* α-Al2O3(0001) (hydroxylated, bridging OH: 15.3 nm⁻²), band of the bend of OH bonded to two Al and Mo (the 2nd highest in wavenumber of 4 such; one mode per cell) at the reacting site after the step O-H* + MoOCl4 → O-MoOCl3* + HCl, 1.4 nm² cell: PBEsol (remark: such values missed their lab check in r2SCAN+rVV10; the product may have lower forms) harmonic wavenumber 1040 cm-1
* quartz (silicon dioxide) in P3_221, defect pair of fluorine replacing oxygen and a silicon vacancy defect, charge -2, C1 symmetry, local vibrational mode: the only one, mainly a stretch of Si-F, in a phonon gap: r2SCAN (remark: its lab check passed, but had no case like this) harmonic wavenumber 966 cm-1, harmonic wavenumber (³⁰Si in place of ²⁸Si at a Si 1.57 Å from the defect's F) 953 cm-1
* β-Si3N4(0001) covered with NH2 (6.0 nm⁻²) and NH (6.0 nm⁻²), band of the bend of NH bonded to two Si (the lower in wavenumber of 2 such; one mode per cell) at the reacting site before the step N-H* + Hf(NEtMe)4 → N-Hf(NEtMe)3* + HNEtMe, 1.5 nm² cell: r2SCAN+rVV10 (remark: such values missed their lab check in r2SCAN+rVV10) harmonic wavenumber 777 cm-1
* 4H-silicon carbide, nitrogen at an interstitial site, 4H polytype, charge 0, Cs symmetry, local vibrational mode: the 3rd highest of 4: HSE06 at r2SCAN's lattice harmonic wavenumber 1049 cm-1
* clean Si(001)-2×1, band of the antisymmetric deformation of SiH3 bonded to C (mixed with the umbrella of SiH3 bonded to C; 2 modes per cell) at the reacting site after the step SiH4(g) → SiH3* + H* (at the two atoms of one dimer (bare Si and bare C)), 2.4 nm² cell: r2SCAN+rVV10 (remark: the structure has an imaginary mode, so may not be a minimum; the product may have lower forms) harmonic wavenumber (intensity-weighted mean) 942 cm-1, harmonic wavenumber with D in place of H 677 cm-1
* GaN (gallium(III) nitride), defect pair of germanium replacing gallium and lithium replacing gallium, charge -1, Cs symmetry, local vibrational mode: the 2nd highest of 8, mostly of atoms other than the defect's Li: RPBE at r2SCAN's lattice (remark: may lie within the host's longitudinal optical band) harmonic wavenumber 737 cm-1
* monoclinic HfO2 in P21/c, vacancy of O next to interstitial H, charge -1, at a 4-fold site of O, C1 symmetry, local vibrational mode: the 3rd highest of 3: r2SCAN (remark: may lie within the host's longitudinal optical band) harmonic wavenumber 837 cm-1, harmonic wavenumber (¹⁸O in place of ¹⁶O at an O 2.22 Å from the defect's H) 830 cm-1
* HfSiO4 in I41/amd, B on Si's site next to interstitial H, charge 0, C1 symmetry, local vibrational mode: the 2nd highest of 4: r2SCAN (remark: its lab check passed, but had no case like this) harmonic wavenumber 1221 cm-1, harmonic wavenumber (¹⁰B in place of ¹¹B at the defect's B) 1262 cm-1
* (0001) surface of AlN with three quarters of the outermost aluminum atoms bonded to NH2 and the remainder to NH3, band of the rock of NH3 bonded to Al (6 modes per cell), 1.0 nm² cell: rev-vdW-DF2 (remark: the slab has an unscreened polarization field) harmonic wavenumber (intensity-weighted mean) 885 cm-1
* zinc-blende ZnS in F-43m, Na on Zn's site next to interstitial H, charge 0, C3v symmetry, local vibrational mode: the 6th highest of 8, mostly of atoms other than the defect's H and Na, 2-fold degenerate, in a phonon gap: r2SCAN (remark: its lab check passed, but had no case like this) harmonic wavenumber 255 cm-1, harmonic wavenumber (D in place of the defect's H) 246 cm-1
* 2H-tungsten diselenide, defect pair of oxygen replacing selenium and a tungsten vacancy defect, 2H polytype, at the measured lattice, charge 0, Cs symmetry, local vibrational mode: the 2nd highest of 4, an asymmetric W-O-W stretch: PBEsol (remark: the ground state's spin is unsure) harmonic wavenumber 451 cm-1